Calculated properties

With r²SCAN, we obtain for the dilute limit of Ti doping in Hf<sub>2</sub>ScN<sub>2</sub> [Immm, orthorhombic] a dissolution energy of titanium of -0.21 eV, a Ti solution enthalpy at saturation of 0.02 eV and a change in crystal volume on incorporating a single titanium impurity of -3.4 Å³.